Within PET-MAD-S 1.6+D3(BJ) (machine-learned potential), Sr3Sc2O6 (I4/mmm, No. 139) is found to have a C44 of 52.19 GPa, a Poisson's ratio (Voigt–Reuss–Hill average) of 0.284, a longitudinal sound speed in the polycrystalline material of 6.361 km s⁻¹, an isotropic aggregate VS of 3.496 km s⁻¹ and a ΘD (elastic) of 471.9 K.
Within SevenNet-l3i5 (machine-learned potential), AgBS2 (I-42d, No. 122) is found to have a C44 of 7.97 GPa, a Poisson's ratio (Voigt–Reuss–Hill average) of 0.408, a longitudinal sound speed in the polycrystalline material of 4.878 km s⁻¹, an isotropic aggregate VS of 1.919 km s⁻¹ and a ΘD (elastic) of 255.0 K.
ordered Ta0.625Nb0.375 (P4/mmm, No. 123) was studied in PET-OMAD-S (machine-learned potential), where its C44 equals 20.46 GPa, its Poisson's ratio (Voigt–Reuss–Hill average) equals 0.438, its longitudinal sound speed in the polycrystalline material equals 3.711 km s⁻¹, its isotropic aggregate VS equals 1.233 km s⁻¹ and its ΘD (elastic) equals 160.6 K.
CsKOsO4 (I-4, No. 82) was studied in MACE-MPA-0 (machine-learned potential), where its C44 equals 1.29 GPa, its Poisson's ratio (Voigt–Reuss–Hill average) equals 0.414, its longitudinal sound speed in the polycrystalline material equals 2.456 km s⁻¹, its isotropic aggregate VS equals 0.939 km s⁻¹ and its ΘD (elastic) equals 106.0 K.
TaW2MoP4 (P3m1) was studied in PET-OMAD-S (machine-learned potential), where its C44 equals 184.4 GPa, its Poisson's ratio (Voigt–Reuss–Hill average) equals 0.276, its longitudinal sound speed in the polycrystalline material equals 5.888 km s⁻¹, its isotropic aggregate VS equals 3.276 km s⁻¹ and its ΘD (elastic) equals 445.7 K.
Within PBEsol, wurtzite AlN (P63mc) is found to have a C44 of 111.7 GPa, a Poisson's ratio (Voigt–Reuss–Hill average) of 0.253, a longitudinal sound speed in the polycrystalline material of 10.54 km s⁻¹, an isotropic aggregate VS of 6.066 km s⁻¹ and a ΘD (elastic) of 917.1 K. In experiments on AlN (P63mc), the C44 is 118 GPa (hexagonal, single crystal, 298 K), the Poisson's ratio is 0.25 (ceramic, 298 K), the longitudinal speed of sound is 10.4 km/s, the transverse speed of sound is 6333 m/s (wurtzite) and the Debye temperature is 950 K (wurtzite, 0 K, calorimetric).
SrScSb (I4/mmm, No. 139) was studied in MACE-MPA-0 (machine-learned potential), where its C44 equals 23.76 GPa, its Poisson's ratio (Voigt–Reuss–Hill average) equals 0.258, its longitudinal sound speed in the polycrystalline material equals 4.019 km s⁻¹, its isotropic aggregate VS equals 2.295 km s⁻¹ and its ΘD (elastic) equals 243.8 K.
Within MACE-MPA-0 (machine-learned potential), ordered Ti2In0.5Al0.5 (P-6m2, No. 187) is found to have a C44 of 59.16 GPa, a Poisson's ratio (Voigt–Reuss–Hill average) of 0.279, a longitudinal sound speed in the polycrystalline material of 6.336 km s⁻¹, an isotropic aggregate VS of 3.506 km s⁻¹ and a ΘD (elastic) of 447.4 K.
BaMnCoP2 (I-4m2, No. 119) was studied in PET-OMat-S (machine-learned potential), where its C44 equals 40.04 GPa, its Poisson's ratio (Voigt–Reuss–Hill average) equals 0.244, its longitudinal sound speed in the polycrystalline material equals 5.065 km s⁻¹, its isotropic aggregate VS equals 2.949 km s⁻¹ and its ΘD (elastic) equals 368.8 K.
HgCdSSe (R3m, No. 160) was studied in LDA, where its C44 equals 13.51 GPa, its Poisson's ratio (Voigt–Reuss–Hill average) equals 0.376, its longitudinal sound speed in the polycrystalline material equals 3.486 km s⁻¹, its isotropic aggregate VS equals 1.554 km s⁻¹ and its ΘD (elastic) equals 175.9 K.
Within PET-OMat-S (machine-learned potential), NiY2GeO6 (R-3) is found to have a C44 of 48.39 GPa, a Poisson's ratio (Voigt–Reuss–Hill average) of 0.319, a longitudinal sound speed in the polycrystalline material of 5.825 km s⁻¹, an isotropic aggregate VS of 3.004 km s⁻¹ and a ΘD (elastic) of 445.7 K.
Within HSE06, Mg2NiZn (Fm-3m, No. 225) is found to have a C44 of 65.27 GPa and a Poisson's ratio (Voigt–Reuss–Hill average) of 0.293.
Zr4InC2Se (P-6m2, No. 187) was studied in SevenNet-0 (machine-learned potential), where its C44 equals 48.54 GPa, its Poisson's ratio (Voigt–Reuss–Hill average) equals 0.322, its longitudinal sound speed in the polycrystalline material equals 5.309 km s⁻¹, its isotropic aggregate VS equals 2.723 km s⁻¹ and its ΘD (elastic) equals 348.7 K.
Within PBEsol, Pb4SSeTe2 (P3m1, No. 156) is found to have a C44 of 9.80 GPa.
Within vdW-DF, Ag3NbS4 (P-43m) is found to have a C44 of 4.97 GPa, a Poisson's ratio (Voigt–Reuss–Hill average) of 0.340, a longitudinal sound speed in the polycrystalline material of 3.079 km s⁻¹, an isotropic aggregate VS of 1.516 km s⁻¹ and a ΘD (elastic) of 164.9 K.
Within MACE-MPA-0 (machine-learned potential), LaNiRuSi2 (I-4m2, No. 119) is found to have a C44 of 75.52 GPa, a Poisson's ratio (Voigt–Reuss–Hill average) of 0.279, a longitudinal sound speed in the polycrystalline material of 5.330 km s⁻¹, an isotropic aggregate VS of 2.951 km s⁻¹ and a ΘD (elastic) of 379.6 K.
ordered Ba0.8Ca0.2S (R-3m, No. 166) was studied in MACE-MPA-0 (machine-learned potential), where its C44 equals 31.34 GPa, its Poisson's ratio (Voigt–Reuss–Hill average) equals 0.257, its longitudinal sound speed in the polycrystalline material equals 4.504 km s⁻¹, its isotropic aggregate VS equals 2.574 km s⁻¹ and its ΘD (elastic) equals 269.4 K.
Within MACE-MPA-0 (machine-learned potential), Zr2Pt2GaAl (P-6m2, No. 187) is found to have a C44 of 42.98 GPa, a Poisson's ratio (Voigt–Reuss–Hill average) of 0.339, a longitudinal sound speed in the polycrystalline material of 4.356 km s⁻¹, an isotropic aggregate VS of 2.150 km s⁻¹ and a ΘD (elastic) of 276.4 K.
Within PET-OMAD-S (machine-learned potential), Ti4Pt4SnSi3 (I-42m, No. 121) is found to have a C44 of 81.88 GPa, a Poisson's ratio (Voigt–Reuss–Hill average) of 0.317, a longitudinal sound speed in the polycrystalline material of 5.176 km s⁻¹, an isotropic aggregate VS of 2.682 km s⁻¹ and a ΘD (elastic) of 345.6 K.
Within PET-MAD-S 1.6 (machine-learned potential), In3Al3P2Sb4 (P3m1) is found to have a C44 of 22.94 GPa, a Poisson's ratio (Voigt–Reuss–Hill average) of 0.292, a theoretical Vickers hardness (Hv, empirical model) of 3.841 GPa, a longitudinal sound speed in the polycrystalline material of 4.309 km s⁻¹, an isotropic aggregate VS of 2.337 km s⁻¹ and a ΘD (elastic) of 252.8 K.
Within PET-MAD-S 1.6 (machine-learned potential), Ga5AlP3As3 (P3m1, No. 156) is found to have a C44 of 39.76 GPa, a Poisson's ratio (Voigt–Reuss–Hill average) of 0.240, a theoretical Vickers hardness (Hv, empirical model) of 6.723 GPa, a longitudinal sound speed in the polycrystalline material of 5.403 km s⁻¹, an isotropic aggregate VS of 3.161 km s⁻¹ and a ΘD (elastic) of 375.1 K.
Within SevenNet-l3i5 (machine-learned potential), Ti2Zn2NiCuAl2 (P-4m2) is found to have a C44 of 43.65 GPa, a Poisson's ratio (Voigt–Reuss–Hill average) of 0.408, a longitudinal sound speed in the polycrystalline material of 5.024 km s⁻¹, an isotropic aggregate VS of 1.979 km s⁻¹ and a ΘD (elastic) of 276.2 K.
Within rVV10, TiPt3S8 (P-3m1, No. 164) is found to have a C44 of 20.28 GPa and a Poisson's ratio (Voigt–Reuss–Hill average) of 0.240.
Within MACE-MPA-0 (machine-learned potential), Hf3Ru2Fe (P4/mmm, No. 123) is found to have a C44 of 69.11 GPa, a Poisson's ratio (Voigt–Reuss–Hill average) of 0.298, a longitudinal sound speed in the polycrystalline material of 4.747 km s⁻¹, an isotropic aggregate VS of 2.547 km s⁻¹ and a ΘD (elastic) of 332.4 K.